First-principles data

- Ag2GeO3 (P212121, #19), H interstitial: the study of a defect in DD-RSH-CAM (with r2SCAN's lattice and size correction) ΔE_form(H_i, q = +1, E_F = E_VBM) from DD-RSH-CAM with a H2(g) reservoir -1.79 eV
- VSbO3 (Pnma, #62): r2SCAN+rVV10 ΔH_f -1.91 eV per atom
- GeSe (R-3m): HSE06 theoretical electronic band gap 0.24 eV [measured: GeSe (orthorhombic, Pnma): band gap = 1.16 eV]
- BaHf12Se8 (P4/mmm): r2SCAN atomic volume 25.0 Å3/atom
- Cu3Re2O9 (P-1): r2SCAN largest local moment 0.43 μ_B, magnetization 0.06 T, unsigned degree of spin polarisation at E_F 100 %, energy by which FM order is favored over the best competing order 8 meV per magnetic atom
- AlRuLu(210) slab (Pnma, #62): RPBE adsorption energy of intact N2 (RPBE) -0.63 eV
- TeSe3 (P3121, #152): HSE06 theoretical lowest direct bandgap 1.37 eV
- FeZrSb (F-43m, #216): r2SCAN largest local moment 1.67 μ_B, magnetization 0.20 T, unsigned degree of spin polarisation at E_F 99 %, energy by which FM order is favored over the best competing order 13 meV per magnetic atom
- Al2Au2Pr (P4/nmm, #129): r2SCAN atomic volume 20.4 Å3/atom
- Cd4GeS6 (Cc): the study of doping limits (r2SCAN, against HSE06's band edges) p-type Fermi-level pinning energy above the valence-band maximum 0.83 eV, CBM energy minus n-type Fermi-level pinning energy -0.09 eV
- Ga7As3O18 (P21/c, #14): r2SCAN+rVV10 ΔH_f -1.84 eV per atom
- SnIn6Pb11Te12I6 (P2, #3): r2SCAN+rVV10 G 16 GPa, modulus of elasticity in tension 41 GPa
- Al3AsP2 (Cmc21, #36): HSE06 theoretical lowest direct bandgap 2.90 eV, theoretical SOC-corrected band gap 2.52 eV
- Al7Ga8Ag16AcSe32 (P-4, #81): HSEsol atomic volume 24.6 Å3/atom
- Ti9O2N8(0001) slab (R-3m, #166): PBEsol surface energy σ 0.01 J/m^2
- ZnHfSi(012) slab (Pnma, #62): r2SCAN work function Φ 4.26 eV